Formula & Space group & System & Functional & Remark & Isotropic principal value of the elastic dipole (positive if it expands the crystal) (charge +1, Fermi level at the valence band top) [eV] \\
\hline
c-Si & - & Hf_i defect, most stable configuration on the diffusion path & DFT (PBEsol) & the same calculation in r2SCAN missed its lab check & 7.1 \\
3C-SiC & F-43m & interstitial Cr, in the lowest form on its migration path & DFT (PBEsol) & not checked against measurements & 16.1 \\